Computed values

According to HISS, a neutral P-on-As antisite (site 2 of 4) in Ga6PAs4Sb (Cm) (36-atom cell) has a calculated largest eigenvalue gap in the neighborhood of the Fermi level of 1.182 eV and a calculated HOMO-LUMO gap of 1.182 eV. According to B3PW91, alpha-PbO2-type GeO2 (Pbcn) has a calculated largest eigenvalue gap in the neighborhood of the Fermi level of 4.207 eV and a calculated HOMO-LUMO gap of 4.207 eV. Experimentally, GeO2 (rutile, P42/mnm) has a band gap of 4.68 eV. At the DFT-HSE06 level, YCuSnS3 (Ama2) shows a calculated largest eigenvalue gap in the neighborhood of the Fermi level of 2.120 eV and a calculated HOMO-LUMO gap of 2.120 eV. At the DFT-HSE06 level, Mg substituting for Ni (site 1 of 2) in α-NiMoO4 (C2/m) (1 in 4) shows a calculated largest eigenvalue gap in the neighborhood of the Fermi level of 4.000 eV, a calculated HOMO-LUMO gap of 4.000 eV, a total spin magnetic moment of the cell of 6 Bohr magnetons and a highest spin moment of any atom of 1.682 Bohr magnetons. In the lab, undoped NiMoO4 (C2/m) shows a band gap of 2.2 eV. At the TASK level, a Tl substitutional on Cd in Mg3CdS4 (P-43m) (substitution level 1/8) (remark: doubtful) shows a calculated largest eigenvalue gap in the neighborhood of the Fermi level of 2.012 eV. According to SOGGA, Sr3Al2MoO9 (P-3m1) has a calculated largest eigenvalue gap in the neighborhood of the Fermi level of 2.728 eV and a calculated HOMO-LUMO gap of 1.407 eV. According to HISS, Ga2S2Se (I41md) has a calculated largest eigenvalue gap in the neighborhood of the Fermi level of 3.936 eV and a calculated HOMO-LUMO gap of 3.936 eV. At the HISS level, a neutral missing Zn atom in Y2ZnMnO6 (C2/m) (supercell of 40 atoms) shows a calculated largest eigenvalue gap in the neighborhood of the Fermi level of 3.491 eV, a calculated HOMO-LUMO gap of 0.000 eV, a total spin magnetic moment of the cell of 10 Bohr magnetons and a highest spin moment of any atom of 2.816 Bohr magnetons.